Compound; Symmetry; Case; Theory; Remark; Result
diamond (carbon); -; aluminum–silicon defect pair (Al(C)–Si(C)), lowest-energy configuration for each charge state; DD-r2SCAN; the pair may not be bound; "transition level above valence band (0/-1) 3.32 eV; pressure coefficient of the transition level's height above the valence band (0/-1) 11 meV/GPa; pressure coefficient of the transition level's depth below the conduction band (0/-1) -6 meV/GPa"
HfSiO4; I41/amd; interstitial Fe; r2SCAN with HSE06 band edges; "a lower state may be missing; less sure for a partly filled d or f shell; the host's gap may be too narrow"; "transition level above valence band (+2/+1) 3.54 eV; transition level below conduction band (+2/+1) 3.70 eV; transition level above valence band (+1/0) 5.16 eV; transition level below conduction band (+1/0) 2.08 eV"
W-for-Hf substitution with an adjacent S vacancy in isolated monolayer 1T-HfS2; -; -; r2SCAN+rVV10 with spin–orbit coupling; "an unsure charge correction; such values missed their lab check"; "transition level above valence band (-1/-2) 2.15 eV; transition level below conduction band (-1/-2) -0.59 eV; transition level relative to the vacuum level (-1/-2) -4.49 eV"
orthorhombic antimony trisulfide; -; tungsten incorporated on the antimony sublattice (W(Sb)), 4c Wyckoff site, 5 S neighbors, mean distance 2.70 Å; G0W0 from r2SCAN + r2SCAN+rVV10 relaxation energies; "spin-orbit coupling matters here, and is left out; less sure for a partly filled d or f shell; not converged with the cell's size; not checked against measurements"; transition level above valence band (+3/+2) 0.84 eV
A-type lanthanum oxide; -; hafnium–hydrogen defect pair (Hf(La)–H(i)), lowest-energy configuration for each charge state; DD-r2SCAN; not checked against measurements; "transition level above valence band (+2/0) 3.78 eV; pressure coefficient of the transition level's height above the valence band (+2/0) -7 meV/GPa; pressure coefficient of the transition level's depth below the conduction band (+2/0) 10 meV/GPa"
m-zirconia; -; bismuth incorporated on the zirconium sublattice (Bi(Zr)), M_tot = 0 μ_B at q = +1, M_tot = 1 μ_B at q = 0; DD-r2SCAN; one charge is never the lowest (negative U); "transition level above valence band (+1/0) 2.49 eV; transition level below conduction band (+1/0) 3.52 eV"
free-standing 2H-WS2 monolayer with Sc at the S site; -; -; dielectric-dependent range-separated hybrid r2SCAN; such values missed their lab check; "transition level above valence band (+1/0) 0.79 eV; transition level below conduction band (+1/0) 2.13 eV; transition level relative to the vacuum level (+1/0) -5.64 eV; transition level above valence band (0/-1) 2.06 eV; transition level below conduction band (0/-1) 0.87 eV; transition level relative to the vacuum level (0/-1) -4.37 eV"
monoclinic WO3 (tungsten trioxide); P21/c, #14; strontium incorporated on the tungsten sublattice (Sr(W)); r2SCAN with HSE06 band edges; "the host's gap is unsure; the carriers probably lie mostly on the host's atoms"; "transition level above valence band (+4/+2) 0.86 eV; transition level below conduction band (+4/+2) 2.25 eV; transition level above valence band (+2/0) 1.37 eV; transition level below conduction band (+2/0) 1.74 eV; transition level above valence band (0/-2) 1.58 eV; transition level below conduction band (0/-2) 1.52 eV"
MgAl2O4 spinel; Fd-3m; Re on Al's site; r2SCAN with HSE06 band edges; "spin-orbit coupling matters here, and is left out; less sure for a partly filled d or f shell; a charge may not be stable; an unsure finite-size correction; the carriers may be the host's own; the host's gap may be too narrow"; "transition level above valence band (+4/+3) 0.12 eV; transition level below conduction band (+4/+3) 7.06 eV"
alpha-Al2O3; R-3c; Cl on O's site next to F on O's site, in its lowest form at each charge; HSE06; "its two charges lie on unlike sites or axes; not checked against measurements"; "transition level above valence band (0/-2) 7.61 eV; pressure coefficient of the transition level's height above the valence band (0/-2) 29 meV/GPa; pressure coefficient of the transition level's depth below the conduction band (0/-2) 22 meV/GPa"
cubic ordered Ga0.25Al0.75P; P-43m, #215; lead incorporated on the aluminum sublattice (Pb(Al)), chemically ordered alloy; DD-RSH-CAM; "spin-orbit coupling matters here, and is left out; a lower state may be missing; a charge may not be stable; this method missed its lab check"; "transition level above valence band (0/-1) 2.39 eV; transition level below conduction band (0/-1) 0.07 eV"
Si (silicon); -; gold–indium defect pair (Au(Si)–In(Si)), lowest-energy configuration for each charge state; HSE06; the spin is unsure; "transition level above valence band (+1/0) 0.22 eV; pressure coefficient of the transition level's height above the valence band (+1/0) 2 meV/GPa; pressure coefficient of the transition level's depth below the conduction band (+1/0) -20 meV/GPa"
tetragonal ordered In0.5Al0.5P; P-4m2, #115; molybdenum incorporated on the indium sublattice (Mo(In)); DD-RSH-CAM; less sure for a partly filled d or f shell; "transition level above valence band (+1/0) 1.11 eV; transition level below conduction band (+1/0) 1.27 eV; transition level above valence band (0/-1) 1.90 eV; transition level below conduction band (0/-1) 0.47 eV"
AlN (aluminum nitride); -; manganese incorporated on the aluminum sublattice (Mn(Al)), M_tot = 3 μ_B at q = +1, M_tot = 4 μ_B at q = 0; r2SCAN; this method missed its lab check; "transition level above valence band (+1/0) 1.22 eV; transition level below conduction band (+1/0) 3.69 eV"
monoclinic InGaZnO4 (IGZO); P2/m, #10; lithium–fluorine defect pair (Li(Zn)–F(i)), cation-ordered structure, total magnetic moment 2 μB for q = 0 and 1 μB for q = -1; HSE06; the same atoms are lower as another defect; "transition level above valence band (0/-1) 0.96 eV; transition level below conduction band (0/-1) 2.06 eV"
zinc-blende aluminum phosphide; -; platinum incorporated on the aluminum sublattice (Pt(Al)); HSE06; "spin-orbit coupling matters here, and is left out; less sure for a partly filled d or f shell; a charge may not be stable"; "transition level above valence band (-1/-2) 2.13 eV; transition level below conduction band (-1/-2) 0.16 eV"